First-principles data

Q: What does DFT-LDA give for a single CuInP2S6-type layer of CuBiP2Se6 (zero-polarization structure, full cell relaxation) (remark: not checked against measurements)?
A: The relative energy (polar phase taken as zero) is 48.52 meV per 10-atom cell.

Q: What does r2SCAN meta-GGA give for a single CuInP2S6-type layer of CuInP2Se6 (at +4% biaxial strain, in a form with the mobile ion in the middle plane, moved towards the phosphorus, on the polar form's lattice) (remark: not checked against measurements)?
A: The relative energy (polar phase taken as zero) is 197.58 meV per 10-atom cell.

Q: What does r2SCAN meta-GGA give for a single CuInP2S6-type layer of CuGaP2Se6 (without the polar distortion, lattice held at that of the polar form) (remark: not checked against measurements)?
A: The relative energy (polar phase taken as zero) is 148.57 meV per 10-atom cell.

Q: What does DFT (PBEsol) give for a single CuInP2S6-type layer of AgBiP2Se6 (zero-polarization structure, full cell relaxation) (remark: not checked against measurements)?
A: The relative energy (polar phase taken as zero) is 38.17 meV per 10-atom cell.